First-principles data

monoclinic LiCuMnS₂ (P2₁/m) was studied in r²SCAN, where its volume equals 17 Å³ per atom.
Within GGA-PBE, VOsSi (P63/mmc) is found to have a net moment of 0.0 μB per atom.
cubic Ac₂MgGeO₆ (Fm3̄m) was studied in HSE06, where its calculated band gap equals 5.5 eV.
LiNbO3-type MgSnO₃ was studied in GGA-PBE, where its bulk modulus equals 152 GPa.
MgSiTe3 (C2/m) was studied in HSE06, where its calculated band gap equals 1.3 eV.
Within r2SCANh, monoclinic CdS₂O₇ (P2₁/c) is found to have a volume of 15 Å³ per atom.
monoclinic NaCo₂Mo₂O₁₀H₃ (C2/m) was studied in a test of r2SCAN+U's magnetic order (no splitting calculated), where its mean altermagnetic splitting in HSE06 equals 0.000 eV.
rhombohedral K₂Mn(BO₃)₂ (R3̄m) was studied in r2SCAN+rVV10, where its density equals 3.39 g/cm³, its energy above competing phases equals 59 meV/atom and its cohesive energy equals 5.52 eV/atom.